* α-cristobalite SiO₂(101) surface with a single-silanol density of 4.9 nm⁻², reaction O-Co(C5H5)* + H2 → O-CoH* + CpH (co-reactant's ligand exchange; following O-H* + CoCp2 → O-Co(C5H5)* + CpH; the grafted Co is bonded to one O and one OH of the surface), 1.63 nm² cell: transition-state theory on ωB97M-V//r2SCAN+rVV10 (remark: r2SCAN+rVV10 missed its lab check on barriers; a spin crossing wasn't calculated; its electronic state is in doubt; the products lie above the transition state; the reference surface isn't in its lowest form) decadic logarithm of the rate per available site in 1/s, from the gas phase over the barrier, at 1 Torr and 100 °C -9.1, decadic logarithm of the rate per available site in 1/s, from the gas phase over the barrier, at 1 Torr and 200 °C -6.5, decadic logarithm of the rate per available site in 1/s, from the gas phase over the barrier, at 1 Torr and 300 °C -4.8, decadic logarithm of the rate per available site in 1/s, from the gas phase over the barrier, at 1 Torr and 400 °C -3.6